Calculated properties

We ran r2SCAN on spinel Na2WO4 and found that its average QTAIM charge of Na is 0.89 e, its average QTAIM charge of W is 2.93 e and its average QTAIM charge of O is -1.18 e. We ran r²SCAN+rVV10 on C7H7Cl2CuN7 (space group P-1) and found that its effective mass of holes at 11° to the ab-plane normal is 4.2 m0, its m_h* (6° from b) is 17 m0 and its hole effective mass at 4° from the a* axis is 46 m0. We ran r²SCAN+rVV10 on C9H15NO7S (space group P1) and found that its average QTAIM charge of C is 0.47 e, its average QTAIM charge of H is 0.12 e, its average QTAIM charge of O is -1.20 e, its average QTAIM charge of N is -1.47 e and its average QTAIM charge of S is 3.86 e. When CuAu8Sn2 (space group Immm) is calculated with r2SCAN, the g(E_F) is 0.30 per eV per atom.